ωB97M-V//r²SCAN+rVV10 gives the reaction LaCl2* + F* + HCl(g) → LaCl3* + HF(g) at a top La atom (originally bonded to 9 F) on LaF3(0001) (1.33 nm² cell) (remark: not checked against measurements) a ΔE_uptake of the ligand of -0.18 eV.